Relaxed structures from a DFT study of the ligand transfer O* + NbCl5 → O-NbCl4* + Cl*, which hands Cl to a top Al atom (originally bonded to 3 O) on bare amorphous Al2O3

They can include metastable forms and reference structures, such as a clean host or a free molecule. Learned potentials proposed many of the starting structures, and made any amorphous part.

A slab (Al36Cl5H6NbO57), relaxed in r2SCAN+rVV10 with the first 52 atoms held:
105
Lattice="10.3634 0 0 -0.0736 10.699 0 0 0 27.5" pbc="T T F"
H 0.559 4.656 6
H 9.607 0.713 6.199
H 5.632 10.403 6.731
O 0.467 5.129 6.829
O 9.748 10.666 6.761
H 9.216 6.821 7.071
O 5.081 10.394 7.52
H 5.85 3.325 7.611
H 1.074 0.032 7.696
O 8.667 6.339 7.703
O 9.895 2.857 7.856
O 7.309 9.059 7.923
O 7.394 1.112 8.008
O 5.21 2.731 8.013
O 2.407 3.369 8.13
Al 9.449 4.684 8.081
Al 1.776 5.05 8.104
O 2.843 6.349 8.106
Al 8.641 10.293 8.097
O 1.708 0.529 8.281
Al 1.059 2.227 8.485
Al 5.694 1.061 8.626
O 7.882 4.029 8.639
O 9.609 8.793 8.656
Al 8.473 2.212 8.85
Al 5.698 9.097 8.78
Al 8.071 7.672 8.858
O 3.776 9.044 9.201
Al 3.864 3.176 9.336
O 0.419 4.942 9.326
O 9.387 0.712 9.424
Al 3.141 7.388 9.432
O 4.031 1.361 9.509
O 6.329 7.542 9.528
Al 2.936 10.63 9.5
O 5.972 10.427 9.972
Al 6.879 4.149 10.114
O 0.801 2.328 10.245
O 5.134 4.168 10.174
Al 10.305 8.272 10.16
O 1.593 7.613 10.329
O 9.011 7.104 10.36
O 7.605 2.534 10.503
O 2.728 4.054 10.619
Al 0.226 0.58 10.739
O 4.096 6.629 10.674
Al 0.954 4.024 10.781
O 1.936 10.629 10.955
O 7.274 5.504 11.122
Al 5.875 6.843 11.183
O 9.971 9.604 11.252
Al 4.009 4.947 11.604
Al 5.897 10.11 11.677
Al 8.946 6.049 11.791
Al 8.108 1.831 11.994
O 10.14 4.623 12.006
Al 1.834 7.175 12.048
O 6.302 8.39 12.14
O 9.788 1.372 12.178
O 7.259 0.371 12.477
O 0.107 7.339 12.492
O 4.406 10.535 12.538
O 2.453 5.626 12.622
O 5.204 5.953 12.644
O 4.574 3.466 12.675
Al 2.531 10.357 12.689
O 2.556 8.515 12.917
Al 10.106 9.016 12.936
O 2.348 1.49 13.215
O 7.604 2.809 13.41
Al 0.601 1.377 13.524
O 8.529 5.864 13.536
O 0.775 10.317 13.549
Al 3.505 2.623 13.82
Al 5.927 3.238 13.806
Al 6.919 8.324 13.81
O 8.552 9.049 13.79
Al 9.896 4.655 13.887
Al 7.798 10.623 14.14
O 0.01 2.887 14.192
Al 4.859 0.034 14.317
Al 2.397 5.378 14.388
Al 5.113 6.046 14.361
O 5.013 1.795 14.493
O 6.281 9.842 14.578
Al 2.709 8.369 14.734
O 2.994 3.871 14.846
O 0.719 5.563 14.838
Al 8.745 2.644 14.881
O 6.078 4.625 14.86
O 3.535 6.702 14.894
O 6.461 7.06 14.859
O 3.427 9.923 14.937
Al 7.645 5.655 15.145
O 8.671 0.981 15.177
O 8.733 4.268 15.418
O 1.177 8.137 15.449
Al 0.221 6.845 15.944
O 8.792 6.949 16.079
Cl 7.003 5.438 17.709
Cl 6.317 8.678 17.728
Cl 9.511 9.413 17.723
Nb 8.251 7.493 17.889
Cl 0.347 6.247 18.057
Cl 8.393 7.22 20.154

A slab (Al36Cl5H6NbO57), relaxed in r2SCAN+rVV10 with the first 52 atoms held:
105
Lattice="10.3634 0 0 -0.0736 10.699 0 0 0 27.5" pbc="T T F"
H 0.559 4.656 6
H 9.607 0.713 6.199
H 5.632 10.403 6.731
O 0.467 5.129 6.829
O 9.748 10.666 6.761
H 9.216 6.821 7.071
O 5.081 10.394 7.52
H 5.85 3.325 7.611
H 1.074 0.032 7.696
O 8.667 6.339 7.703
O 9.895 2.857 7.856
O 7.309 9.059 7.923
O 7.394 1.112 8.008
O 5.21 2.731 8.013
O 2.407 3.369 8.13
Al 9.449 4.684 8.081
Al 1.776 5.05 8.104
O 2.843 6.349 8.106
Al 8.641 10.293 8.097
O 1.708 0.529 8.281
Al 1.059 2.227 8.485
Al 5.694 1.061 8.626
O 7.882 4.029 8.639
O 9.609 8.793 8.656
Al 8.473 2.212 8.85
Al 5.698 9.097 8.78
Al 8.071 7.672 8.858
O 3.776 9.044 9.201
Al 3.864 3.176 9.336
O 0.419 4.942 9.326
O 9.387 0.712 9.424
Al 3.141 7.388 9.432
O 4.031 1.361 9.509
O 6.329 7.542 9.528
Al 2.936 10.63 9.5
O 5.972 10.427 9.972
Al 6.879 4.149 10.114
O 0.801 2.328 10.245
O 5.134 4.168 10.174
Al 10.305 8.272 10.16
O 1.593 7.613 10.329
O 9.011 7.104 10.36
O 7.605 2.534 10.503
O 2.728 4.054 10.619
Al 0.226 0.58 10.739
O 4.096 6.629 10.674
Al 0.954 4.024 10.781
O 1.936 10.629 10.955
O 7.274 5.504 11.122
Al 5.875 6.843 11.183
O 9.971 9.604 11.252
Al 4.009 4.947 11.604
Al 5.833 10.147 11.68
Al 8.927 6.031 11.772
O 10.16 4.651 11.924
Al 8.095 1.871 12.031
Al 1.84 7.177 12.064
O 9.772 1.386 12.163
O 6.216 8.422 12.153
O 7.239 0.386 12.423
O 0.085 7.294 12.51
O 2.441 5.62 12.646
O 5.213 5.931 12.631
O 4.358 10.571 12.594
O 4.533 3.468 12.743
Al 2.456 10.376 12.719
Al 10.077 8.981 12.904
O 2.536 8.503 12.977
O 2.196 1.474 13.348
O 8.539 5.603 13.518
O 0.754 10.232 13.547
O 7.542 2.721 13.563
Al 0.374 1.287 13.696
Al 10.051 4.664 13.719
O 8.505 9.007 13.691
Al 6.84 8.411 13.823
Al 3.411 2.608 13.858
Al 5.866 3.23 13.931
Al 7.879 10.629 14.02
O 10.247 2.998 14.19
Al 5.119 6.045 14.348
Al 4.845 0.055 14.379
Al 2.407 5.391 14.431
O 4.914 1.808 14.571
O 6.348 9.969 14.608
O 9.161 0.885 14.76
O 0.71 5.578 14.822
O 6.424 7.106 14.807
Al 2.714 8.352 14.81
O 2.952 3.871 14.897
O 6.119 4.674 14.914
O 3.554 6.688 14.909
Al 8.697 2.58 15.031
O 3.501 9.856 15.047
Al 7.693 5.796 15.107
O 1.257 8.077 15.672
O 8.639 4.245 15.808
Al 0.084 6.889 15.866
O 8.773 6.893 15.921
Cl 7.377 2.081 16.909
Cl 0.29 2.557 17.238
Nb 8.897 4.054 17.723
Cl 7.06 5.417 18.095
Cl 0.211 5.749 18.074
Cl 8.673 3.129 19.81

A slab (Al36Cl5H6NbO57), relaxed in r2SCAN+rVV10 with the first 52 atoms held:
105
Lattice="10.3634 0 0 -0.0736 10.699 0 0 0 27.5" pbc="T T F"
H 0.559 4.656 6
H 9.607 0.713 6.199
H 5.632 10.403 6.731
O 0.467 5.129 6.829
O 9.748 10.666 6.761
H 9.216 6.821 7.071
O 5.081 10.394 7.52
H 5.85 3.325 7.611
H 1.074 0.032 7.696
O 8.667 6.339 7.703
O 9.895 2.857 7.856
O 7.309 9.059 7.923
O 7.394 1.112 8.008
O 5.21 2.731 8.013
O 2.407 3.369 8.13
Al 9.449 4.684 8.081
Al 1.776 5.05 8.104
O 2.843 6.349 8.106
Al 8.641 10.293 8.097
O 1.708 0.529 8.281
Al 1.059 2.227 8.485
Al 5.694 1.061 8.626
O 7.882 4.029 8.639
O 9.609 8.793 8.656
Al 8.473 2.212 8.85
Al 5.698 9.097 8.78
Al 8.071 7.672 8.858
O 3.776 9.044 9.201
Al 3.864 3.176 9.336
O 0.419 4.942 9.326
O 9.387 0.712 9.424
Al 3.141 7.388 9.432
O 4.031 1.361 9.509
O 6.329 7.542 9.528
Al 2.936 10.63 9.5
O 5.972 10.427 9.972
Al 6.879 4.149 10.114
O 0.801 2.328 10.245
O 5.134 4.168 10.174
Al 10.305 8.272 10.16
O 1.593 7.613 10.329
O 9.011 7.104 10.36
O 7.605 2.534 10.503
O 2.728 4.054 10.619
Al 0.226 0.58 10.739
O 4.096 6.629 10.674
Al 0.954 4.024 10.781
O 1.936 10.629 10.955
O 7.274 5.504 11.122
Al 5.875 6.843 11.183
O 9.971 9.604 11.252
Al 4.009 4.947 11.604
Al 5.83 10.142 11.676
Al 8.95 6.036 11.776
Al 8.11 1.865 12.018
O 10.159 4.65 11.985
Al 1.854 7.182 12.065
O 6.199 8.413 12.15
O 9.778 1.366 12.162
O 7.221 0.4 12.427
O 0.111 7.305 12.492
O 2.464 5.623 12.627
O 5.226 5.913 12.623
O 4.359 10.557 12.589
O 4.522 3.443 12.715
Al 2.459 10.359 12.725
Al 10.079 8.973 12.891
O 2.552 8.49 13.012
O 2.211 1.438 13.351
O 7.564 2.753 13.525
O 8.536 5.777 13.534
O 8.493 8.995 13.638
O 0.753 10.209 13.567
Al 0.385 1.275 13.695
Al 3.414 2.585 13.849
Al 6.844 8.372 13.803
Al 5.867 3.189 13.863
Al 9.977 4.694 13.858
Al 7.878 10.61 14.002
O 10.305 2.982 14.168
Al 5.114 6.009 14.33
Al 4.87 0.04 14.366
Al 2.42 5.374 14.391
O 4.942 1.793 14.55
O 6.361 9.928 14.601
O 9.137 0.891 14.736
O 0.748 5.652 14.84
O 6.44 7.055 14.809
Al 2.789 8.338 14.845
O 2.958 3.858 14.875
O 6.095 4.614 14.871
O 3.582 6.653 14.892
Al 8.73 2.61 14.983
Al 7.61 5.66 15.073
O 3.545 9.854 15.063
O 8.811 4.398 15.575
O 1.483 8.044 15.899
Al 0.426 6.78 16.172
Cl 8.759 7.519 16.241
O 7.907 2.382 16.648
Cl 0.452 2.538 17.246
Nb 8.771 3.61 17.616
Cl 7.083 5.279 17.816
Cl 0.277 5.614 18.047
Cl 8.521 3.02 19.803

A slab (Al36Cl5H6NbO57), relaxed in r2SCAN+rVV10 with the first 52 atoms held:
105
Lattice="10.3634 0 0 -0.0736 10.699 0 0 0 27.5" pbc="T T F"
H 0.559 4.656 6
H 9.607 0.713 6.199
H 5.632 10.403 6.731
O 0.467 5.129 6.829
O 9.748 10.666 6.761
H 9.216 6.821 7.071
O 5.081 10.394 7.52
H 5.85 3.325 7.611
H 1.074 0.032 7.696
O 8.667 6.339 7.703
O 9.895 2.857 7.856
O 7.309 9.059 7.923
O 7.394 1.112 8.008
O 5.21 2.731 8.013
O 2.407 3.369 8.13
Al 9.449 4.684 8.081
Al 1.776 5.05 8.104
O 2.843 6.349 8.106
Al 8.641 10.293 8.097
O 1.708 0.529 8.281
Al 1.059 2.227 8.485
Al 5.694 1.061 8.626
O 7.882 4.029 8.639
O 9.609 8.793 8.656
Al 8.473 2.212 8.85
Al 5.698 9.097 8.78
Al 8.071 7.672 8.858
O 3.776 9.044 9.201
Al 3.864 3.176 9.336
O 0.419 4.942 9.326
O 9.387 0.712 9.424
Al 3.141 7.388 9.432
O 4.031 1.361 9.509
O 6.329 7.542 9.528
Al 2.936 10.63 9.5
O 5.972 10.427 9.972
Al 6.879 4.149 10.114
O 0.801 2.328 10.245
O 5.134 4.168 10.174
Al 10.305 8.272 10.16
O 1.593 7.613 10.329
O 9.011 7.104 10.36
O 7.605 2.534 10.503
O 2.728 4.054 10.619
Al 0.226 0.58 10.739
O 4.096 6.629 10.674
Al 0.954 4.024 10.781
O 1.936 10.629 10.955
O 7.274 5.504 11.122
Al 5.875 6.843 11.183
O 9.971 9.604 11.252
Al 4.009 4.947 11.604
Al 5.853 10.118 11.694
Al 8.934 6.024 11.756
Al 8.125 1.838 11.999
O 10.176 4.686 11.975
Al 1.852 7.151 12.047
O 9.793 1.32 12.222
O 6.265 8.405 12.169
O 7.209 0.399 12.457
O 0.151 7.364 12.489
O 2.494 5.614 12.628
O 5.232 5.935 12.64
O 4.547 3.456 12.719
Al 2.457 10.363 12.655
O 4.358 10.475 12.654
Al 10.064 9.002 12.896
O 2.614 8.482 12.957
O 2.303 1.408 13.276
O 7.567 2.806 13.415
O 8.56 5.9 13.479
O 0.797 10.202 13.553
O 8.534 9.088 13.739
Al 0.509 1.296 13.753
Al 3.458 2.576 13.831
Al 6.926 8.362 13.838
Al 5.904 3.249 13.872
Al 9.998 4.796 13.89
O 0.061 3.02 14.084
Al 7.828 10.671 14.078
Al 4.861 0.028 14.408
Al 2.452 5.317 14.4
Al 5.234 5.999 14.367
O 4.976 1.776 14.538
O 6.325 9.906 14.629
Al 2.854 8.2 14.68
Al 8.805 2.761 14.78
O 0.828 5.806 14.779
O 8.949 1.037 14.893
O 2.927 3.789 14.881
O 6.126 4.612 14.939
O 3.625 6.615 14.878
O 6.502 7.088 14.88
Al 7.895 5.881 15.172
O 3.531 9.754 15.206
O 8.8 4.346 15.408
O 1.518 8.3 15.882
O 8.969 6.991 16.002
Cl 1.259 0.937 16.197
Al 0.288 6.842 16.178
Nb 2.413 9.725 17.082
Cl 3.998 0.615 17.827
Cl 3.851 8.096 17.847
Cl 1.055 5.956 17.943
Cl 0.901 9.529 18.747

A slab (Al36Cl5H6NbO57), relaxed in r2SCAN+rVV10 with the first 52 atoms held:
105
Lattice="10.3634 0 0 -0.0736 10.699 0 0 0 27.5" pbc="T T F"
H 0.559 4.656 6
H 9.607 0.713 6.199
H 5.632 10.403 6.731
O 0.467 5.129 6.829
O 9.748 10.666 6.761
H 9.216 6.821 7.071
O 5.081 10.394 7.52
H 5.85 3.325 7.611
H 1.074 0.032 7.696
O 8.667 6.339 7.703
O 9.895 2.857 7.856
O 7.309 9.059 7.923
O 7.394 1.112 8.008
O 5.21 2.731 8.013
O 2.407 3.369 8.13
Al 9.449 4.684 8.081
Al 1.776 5.05 8.104
O 2.843 6.349 8.106
Al 8.641 10.293 8.097
O 1.708 0.529 8.281
Al 1.059 2.227 8.485
Al 5.694 1.061 8.626
O 7.882 4.029 8.639
O 9.609 8.793 8.656
Al 8.473 2.212 8.85
Al 5.698 9.097 8.78
Al 8.071 7.672 8.858
O 3.776 9.044 9.201
Al 3.864 3.176 9.336
O 0.419 4.942 9.326
O 9.387 0.712 9.424
Al 3.141 7.388 9.432
O 4.031 1.361 9.509
O 6.329 7.542 9.528
Al 2.936 10.63 9.5
O 5.972 10.427 9.972
Al 6.879 4.149 10.114
O 0.801 2.328 10.245
O 5.134 4.168 10.174
Al 10.305 8.272 10.16
O 1.593 7.613 10.329
O 9.011 7.104 10.36
O 7.605 2.534 10.503
O 2.728 4.054 10.619
Al 0.226 0.58 10.739
O 4.096 6.629 10.674
Al 0.954 4.024 10.781
O 1.936 10.629 10.955
O 7.274 5.504 11.122
Al 5.875 6.843 11.183
O 9.971 9.604 11.252
Al 4.009 4.947 11.604
Al 5.842 10.147 11.674
Al 8.953 6.044 11.772
O 10.15 4.612 11.932
Al 8.09 1.87 12.012
Al 1.837 7.15 12.022
O 9.774 1.466 12.157
O 6.214 8.422 12.155
O 7.268 0.371 12.404
O 0.074 7.207 12.438
O 5.202 5.95 12.649
O 4.369 10.607 12.578
O 4.536 3.474 12.717
O 2.441 5.612 12.661
Al 2.462 10.448 12.67
O 2.518 8.552 12.835
Al 10.254 8.871 13.12
O 2.192 1.594 13.312
O 7.511 2.736 13.536
O 0.788 10.358 13.477
O 8.556 5.575 13.566
Al 0.385 1.36 13.66
Al 10.105 4.698 13.712
O 8.546 8.958 13.721
Al 6.861 8.405 13.809
Al 3.425 2.66 13.865
Al 5.846 3.262 13.903
Al 7.925 10.588 13.97
O 10.221 3.044 14.296
Al 4.834 0.058 14.359
Al 5.082 6.102 14.361
Al 2.407 5.426 14.457
O 4.915 1.822 14.569
Al 2.574 8.413 14.643
O 6.355 9.974 14.574
O 9.152 0.896 14.739
O 6.447 7.114 14.825
O 0.816 8.203 14.844
O 3.067 3.949 14.923
O 6.073 4.699 14.913
O 0.725 5.555 14.872
O 3.491 6.8 14.878
Al 8.636 2.569 14.964
O 3.423 9.877 14.973
Al 7.68 5.775 15.117
Al 0.11 6.951 15.865
O 8.327 4.037 15.983
O 8.812 6.64 16.107
Cl 7.357 1.727 16.928
Cl 1.371 7.039 17.616
Nb 7.933 3.931 17.847
Cl 6.478 5.637 18.038
Cl 9.993 4.345 18.595
Cl 7.229 2.861 19.765
